Within LAK on r2SCAN geometries, an O atom (bonded to 1 In, 1 Ga and 1 Zn at 1.84 to 2.00 Å) in amorphous InGaZnO4 of low density (4.75 g/cm³) (defect-free, quenched sample 7) (remark: such values missed their lab check; a learned potential made the glass) is found to have a quadrupole coupling C_Q of ¹⁷O of 4.70 MHz.